Cu4Ga3Sn3 intermetallic (P3m1); r²SCAN; reflectivity R(λ = 589 nm) 75.73 %; optical constant n at 589 nm 2.628; extinction coefficient κ (λ = 589 nm) 5.491; optical constant n at 193 nm 0.714; extinction coefficient κ (λ = 193 nm) 2.091
MgVO3 (Cmcm), -3% biaxial strain in the (010) plane; rSCAN; reflectivity R(λ = 589 nm) 16.07 %; optical constant n at 589 nm 2.314; extinction coefficient κ (λ = 589 nm) 0.214; optical constant n at 193 nm 1.919; extinction coefficient κ (λ = 193 nm) 0.964
InAl3N2P2 (Cmm2), in the unit cell of InAl3N2As2; r²SCAN (remark: doubtful: it relaxed to a cell whose proportions differ from the given one's by over 8%); reflectivity R(λ = 589 nm) 23.01 %; optical constant n at 589 nm 2.816; extinction coefficient κ (λ = 589 nm) 0.264; optical constant n at 193 nm 2.267; extinction coefficient κ (λ = 193 nm) 2.208
Pb3Zn3S2Te4 (P4mm), in the unit cell of Pb3Cd3S2Te4; PBEsol; reflectivity R(λ = 589 nm) 56.69 %; optical constant n at 589 nm 4.180; extinction coefficient κ (λ = 589 nm) 3.431; optical constant n at 193 nm 1.201; extinction coefficient κ (λ = 193 nm) 1.902
silver tungsten bromide Ag2WBr6 (R-3); r2SCAN+rVV10; reflectivity R(λ = 589 nm) 18.67 %; optical constant n at 589 nm 2.237; extinction coefficient κ (λ = 589 nm) 0.724; optical constant n at 193 nm 2.300; extinction coefficient κ (λ = 193 nm) 0.873
calcium cadmium copper oxide Ca2CdCuO4 (Cmmm); PBEsol; reflectivity R(λ = 589 nm) 20.99 %; optical constant n at 589 nm 1.883; optical constant n at 193 nm 1.973; extinction coefficient κ (λ = 193 nm) 0.962
uranium antimonide USb2 (P4/nmm), [100] axis strained uniaxially by +1.5%; PBEsol; reflectivity R(λ = 589 nm) 54.27 %; optical constant n at 589 nm 3.509; extinction coefficient κ (λ = 589 nm) 3.219; optical constant n at 193 nm 1.298; extinction coefficient κ (λ = 193 nm) 2.754
lutetium molybdenum carbide Lu2Mo2C3 (C2/m), (001) biaxial strain, ε = -1.5%; PBEsol; reflectivity R(λ = 589 nm) 47.24 %; optical constant n at 589 nm 3.389; extinction coefficient κ (λ = 589 nm) 2.536; optical constant n at 193 nm 2.000; extinction coefficient κ (λ = 193 nm) 2.147